Simulation summary

Task: estimate the r²SCAN result for the P6₃mc phase of ZnO with 1.39% of its zinc atoms replaced by zirconium (5.9×10²⁰ cm⁻³) (neutral dopants on a regular lattice, r2SCAN cell of the dopant-free crystal, SOC off) (remark: the same calculation in HSE06 missed its lab check).
Answer: Fermi energy measured from the top of the valence band 2.419 eV, optical band gap widening 1.324 eV, optical effective mass of the conduction electrons 0.474 m₀ and ω<sub>p</sub> (unscreened) 1.85 eV

Q: What does r2SCAN + T-matrix and Boltzmann transport give for C<sub>Si</sub> in zincblende GeSi in F-43m (ordered structure, neutral charge state, defect concentration 1×10²⁰ cm⁻³) (remark: this method missed its lab check; the real, disordered material conducts heat much less well)?
A: The average rate of phonon scattering by defects at 0.5 THz is 0.0015 ns⁻¹, the average rate of phonon scattering by defects at 1 THz is 0.031 ns⁻¹, the average rate of phonon scattering by defects at 1.5 THz is 0.22 ns⁻¹, the average rate of phonon scattering by defects at 2 THz is 1.2 ns⁻¹, the average rate of phonon scattering by defects at 3 THz is 24 ns⁻¹ and the average rate of phonon scattering by defects at 4 THz is 62 ns⁻¹.

Q: What does r2SCAN+rVV10 give for CH<sub>4</sub> on bare h-La<sub>2</sub>O<sub>3</sub>(0001) (0.83 intact molecules per nm²)?
A: The E<sub>def</sub>,surf is 0.00 eV, the adsorbate strain energy (distortion/interaction analysis) is 0.00 eV, the interaction energy of the deformed adsorbate and surface is -0.21 eV, the nonlocal dispersion component of E<sub>ads</sub> is -0.11 eV, the adsorption-induced change in zero-point energy is 0.03 eV and the highest harmonic wavenumber of the adsorbate is 3139 cm-1.

Q: What does HSE06 on r2SCAN geometries give for a Ga atom (bonded to 5 O; 3.96 Å from the defect) at interstitial H (charge -1; as H on metal; nearest metals In at 1.9 Å, In at 2.0 Å, In at 2.2 Å, Zn at 2.9 Å and Ga at 3.2 Å) in amorphous In-Ga-Zn oxide (In:Ga:Zn = 2:2:1) (remark: such values missed their lab check; a learned potential made the glass; usually not the lowest form at this charge)?
A: The ⁷¹Ga quadrupolar coupling constant C_Q is 17.2 MHz.

Q: What does ωB97X-D3(BJ) give for the gas-phase reaction MoO2Br2 + cyclo[CH2SiH2CH2SiH2] → MoO2(CH2SiH2CH2SiH2Br)Br (second reactant: a molecular model of a carbosilane ring of two Si; surface modeled: a low-k organosilicate)?
A: The activation entropy at 298 K and 1 bar relative to the separated reactants on the singlet surface is -186.4 J/(mol K) and the ZPE contribution to ΔH‡ relative to the separated reactants on the singlet surface is 5.4 kJ/mol.

Task: estimate the rev-vdW-DF2 with spin-orbit coupling result for a 5-layer stack of BN in Ab Bc Cb Bc Cb stacking (registry given bottom first, anions in caps) (remark: not checked against measurements).
Answer: valence band edge E<sub>v</sub>(K) relative to the vacuum above the top surface -5.900 eV, layer 1 contribution to the VBM (layers counted from the bottom) 100 %, layer 2 contribution to the VBM (layers counted from the bottom) 0.00 %, layer 3 contribution to the VBM (layers counted from the bottom) 0.00 %, layer 4 contribution to the VBM (layers counted from the bottom) 0.00 % and layer 5 contribution to the VBM (layers counted from the bottom) 0.00 %

Task: estimate the HSE06 on r2SCAN+rVV10 geometries result for an unsupported 5-cation-layer slab model of the rutile (P42/mnm) GeO<sub>2</sub> (100) surface (clean slab) (remark: not checked against measurements).
Answer: surface energy σ (mean of both faces) 1.04 J m⁻², energy above the bulk P42/mnm rutile phase 327.4 meV per cation and magnitude of the vacuum-level step across the film 0.00 eV

Q: What does r2SCAN+rVV10//rev-vdW-DF2 give for the Ni(CH<sub>2</sub>CHCH<sub>2</sub>)(CH<sub>2</sub>CHCH)* → Ni(CH<sub>2</sub>CHCH<sub>2</sub>)* + CH<sub>2</sub>CHCH* reaction on nickel-terminated δ-Ni<sub>2</sub>Si(100) (axes b < a < c) (remark: this method puts whole depositions too far uphill)?
A: The reaction energy with each species adsorbed separately is -0.09 eV.

Q: What does r2SCAN (VASP) give for Si_Ga at the ISF on the (111) plane in GaP in F-43m (+1 charge state, referenced to the corresponding bulk site on the energetically favored side of the polar fault) (remark: not checked against measurements; uncertain by about 0.005 eV from the potential step across the fault)?
A: The site energy at 0.4 Å from the fault center toward the cation face (hexagonal stacking) is 0.005 eV, the segregation energy E<sub>seg</sub> (negative if favourable) in locally hexagonal stacking, 2.8 Å from the fault centre on the anion-face side is 0.018 eV, the site energy at 3.6 Å from the fault center toward the cation face (cubic stacking) is -0.010 eV, the site energy E<sub>site</sub> in cubic (ABC) stacking at a distance of 5.9 Å from the central plane of the fault in the anion-face direction is 0.001 eV and the site energy at 9.9 Å from the fault center toward the cation face (cubic stacking) is 0.003 eV.

Q: What does optB88-vdW//r2SCAN+rVV10 give for the reaction Ru(tmm)(CO)3 → Ru(tmm)(CO)2* + CO* (Ru(tmm)(CO)3 = tricarbonyl(trimethylenemethane)ruthenium) at a full inhibitor layer of hexanethiol (bound by HexSH → C6H13S* + ½ H2; 5.7 per nm²), less one molecule per cell, on clean (0001) surface of ruthenium (surface cell area 1.57 nm²) (remark: not checked against measurements; the inhibitors move aside, over an unknown barrier)?
A: The reaction energy before product desorption, relative to the separated reactants is -0.73 eV.

Task: estimate the LAK on r2SCAN geometries result for a Ga atom (bonded to 5 O; 3.10 Å from the defect) at interstitial H (charge +1; as a hydroxyl; nearest metals Zn at 2.3 Å, Zn at 2.3 Å, Zn at 2.5 Å, In at 2.6 Å and Ga at 2.9 Å) in InGaZnO<sub>4</sub> in the amorphous phase (remark: such values missed their lab check; a learned potential made the glass; the sign means little, as η is near 1).
Answer: ⁷¹Ga quadrupolar coupling constant C_Q -10.9 MHz

Q: What does PBE0-D3(BJ)//ωB97X-D3(BJ) give for gaseous ZnFBr (name: bromofluorozinc) (remark: not checked against measurements)?
A: The IP_ad is 11.13 eV, the vertical EA is 0.43 eV, the EA_adiab is 1.12 eV and the anion VDE is 2.32 eV.

Task: estimate the HSE06 on r2SCAN+rVV10 geometries result for SrTiO<sub>3</sub> with the perovskite structure (Cc phase, epitaxially strained in the (111) plane to match SrRuO<sub>3</sub>) (remark: not checked against measurements).
Answer: calculated bandgap 3.53 eV

Q: What does r²SCAN give for an O atom (neighbours Ga at 1.86 Å (which has 4 O), Zn at 1.93 Å (4 O), In at 2.03 Å (6 O); 3.53 Å from the defect) at interstitial H (charge -1; as H on metal; nearest metals Zn at 1.7 Å, Ga at 1.7 Å, Zn at 2.8 Å, Zn at 2.9 Å and Ga at 3.1 Å) in amorphous multicomponent oxide with In, Ga and Zn cations in a mole ratio of 5:1:3 (remark: not checked against measurements; a learned potential made the glass; usually not the lowest form at this charge; includes a lasting rearrangement of the glass; without the cell's charged background, about 0.2 eV higher per unit of positive charge; with the core hole its sign may differ)?
A: The O 1s binding energy shift without final-state effects, relative to the O average in the defect-free film is -0.85 eV and the initial-state O 1s core-level binding energy shift relative to the same atom in the defect-free structure is -1.11 eV.

Q: What does r²SCAN give for Bi<sub>In</sub> in bixbyite In<sub>2</sub>O<sub>3</sub> in Ia-3 (net charge 0, at the In lattice position having 6 O atoms 2.13 to 2.23 Å away) (remark: such values missed their lab check)?
A: The average change in oxygen 1s binding energy from its perfect-crystal value for 4 atoms 2.3 Å from the defect center (initial-state approximation) is 0.07 eV, the average change in oxygen 1s binding energy from its perfect-crystal value for 2 atoms 2.4 Å from the defect center (initial-state approximation) is 0.02 eV, the average change in oxygen 1s binding energy from its perfect-crystal value for 2 atoms 3.9 Å from the defect center (initial-state approximation) is 0.00 eV and the initial-state O 1s core-level shift ΔE<sub>B</sub> with respect to the perfect crystal for the atom at 4.8 Å from the defect centre is -0.04 eV.

Task: estimate the r²SCAN result for N<sub>i</sub> in 4H-CSi in P6<sub>3</sub>mc (4H polytype, charge 0, Cs symmetry, local vibrational mode: the 4th highest of 4, in a phonon gap) (remark: its lab check passed, but had no case like this).
Answer: harmonic wavenumber shift Δν for ¹⁵N-for-¹⁴N substitution at the defect's nitrogen atom -3.8 cm-1

Task: estimate the harmonic transition-state theory on r2SCAN+rVV10//rev-vdW-DF2 result for the decomposition of adsorbed Ir(acac)2 to adsorbed Ir(CH<sub>3</sub>C(O)CC(CH<sub>3</sub>)O)(acac) and adsorbed atomic hydrogen on Ir(111) (acac: acetylacetonate) (remark: the same calculation in rev-vdW-DF2 missed its lab check on barriers).
Answer: log10 k<sub>fwd</sub> (s⁻¹) at 200 °C 8.3, log10 k<sub>fwd</sub> (s⁻¹) at 300 °C 8.9, log10 k<sub>fwd</sub> (s⁻¹) at 400 °C 9.4 and base-10 logarithm of the per-site reverse rate constant in s⁻¹ at 300 °C and unit coverages 0.8

Task: estimate the r2SCAN+rVV10 result for an O atom (in ClMoO2; bonded to Mo) of the adsorbed product of the step MoO2Cl2 → MoO2Cl* + Cl* on clean Ge(100)-p(2×2) surface with asymmetric dimers (coverage = 0.78/nm2) (remark: the product may have lower forms).
Answer: internuclear distance of the oxygen-molybdenum bond 1.68 Å and z coordinate relative to the highest non-hydrogen atom of the slab without adsorbate 0.7 Å

Q: What does HSE give for the Ge<sub>Si</sub>-H<sub>i</sub> associate in β-N<sub>4</sub>Si<sub>3</sub> (lowest-energy configuration for each charge state) (remark: not checked against measurements)?
A: The (+1/-1) charge transition level above the VBM at -1.5% hydrostatic volume change is 3.013 eV, the (+1/-1) charge transition level above the VBM at +1.5% hydrostatic volume change is 3.017 eV, the thermodynamic transition level ε(+1/-1) relative to the valence band maximum under -2% biaxial strain in the (001) plane is 3.066 eV, the thermodynamic transition level ε(+1/-1) relative to the valence band maximum under +2% biaxial strain in the (001) plane is 2.927 eV, the defect level E(+1/-1) − E<sub>v</sub> in the most stable orientation, uniaxially stressed along [100] to -1% strain is 2.993 eV and the defect level E(+1/-1) − E<sub>v</sub> in the most stable orientation, uniaxially stressed along [100] to +1% strain is 2.971 eV.

Task: estimate the HSE06 ΔSCF on r2SCAN+rVV10 geometries result for a surface Si atom (bonded to O and Si, and to 2 O of the adsorbate; 0.4 Å below the adsorbate-free surface's top heavy atom) beside reacted RuO4 (split into O2Ru (on Si) and 2 × O (on Si)) on Si(100)-(2×1) with every dimer capped by one OH and one H, the OH groups aligned on one side of the row (coverage = 0.85/nm2) (remark: its lab check passed, but had no case like this; other products may be lower).
Answer: E<sub>B</sub>(Si 2p3/2) (adsorbate-free surface E<sub>vac</sub> = 0, calibrated to one experimental line) 105.77 eV and ΔBE(Si 2p3/2) vs. the substrate peak 2.08 eV

Task: estimate the r2SCAN with half a core hole result for the O atom (of those within 4 Å) whose 1s level changes most at an O vacancy (charge 0) in amorphous In-Zn oxide (In:Zn = 1:1) (remark: such values missed their lab check; a learned potential made the glass; some sites may ionize in a larger cell; some sites aren't minima in HSE06; some sites include a lasting rearrangement of the glass).
Answer: shift in the O K-edge absorption threshold from that of the same atom with no defect, average of 15 sites -0.37 eV, change in onset energy of an atom's O K-edge absorption on introducing the defect, lowest of 15 sites -1.02 eV, defect-induced shift of the O K-edge XAS onset for the same atom (highest of 15 sites) 0.30 eV, variability (1 SD) of the O K-edge absorption threshold shift across 15 sites 0.32 eV, E<sub>onset</sub>(defect) − E<sub>onset</sub>(defect-free) for the O K edge of the same atom, averaged over the 5 sites bound to 2 In and 2 Zn -0.50 eV and E<sub>onset</sub>(defect) − E<sub>onset</sub>(defect-free) for the O K edge of the same atom, averaged over the 5 sites bound to 1 In and 3 Zn -0.05 eV

Task: estimate the HISS result for a trivalent silicon center bonded to one Si and two O atoms near the interface in SiO<sub>2</sub>-covered Si<sub>0.75</sub>Ge<sub>0.25</sub>(110) strained to match Si (1.4 Å into the amorphous SiO2 from interface 1, total charge 0, reaction: Si• + H2 → Si-H + H) (remark: one path at one site in one model; the released atom ends up bonded, not free; the same calculation in HSE06 missed its lab check).
Answer: forward activation energy 0.83 eV, reverse reaction barrier 0.81 eV and reaction energy 0.02 eV

Task: estimate the r²SCAN result for Mo<sub>5</sub>Si<sub>3</sub> in I4/mcm (remark: not checked against measurements).
Answer: Schottky defect formation energy per formula unit, non-interacting defects 10.17 eV, formation energy of a well-separated antisite pair 2.83 eV, E<sub>FP</sub>(Mo) for a non-interacting vacancy and interstitial 7.28 eV and E<sub>FP</sub>(Si) for a non-interacting vacancy and interstitial 6.47 eV

Task: estimate the r2SCAN-D4//PBE0-D3(BJ) result for the gas-phase reaction HfCl4(py) → HfCl4 + pyridine (py: pyridine) (remark: not checked against measurements).
Answer: bond dissociation enthalpy at 298 K 90.7 kJ/mol